Computed values

crystal & symmetry & case & method & result \\
\hline
Ta3Co & Pm-3n & - & SCAN & density of states within about 0.4 eV of the Fermi level 0.692 states/eV per atom \\
Ta-Ni compound Ta$_2$Ni$_3$ & P4/nmm & (100) surface, 7.8 Å film & HSEsol & density of states within about 0.2 eV of the Fermi level 0.589 states/eV per atom \\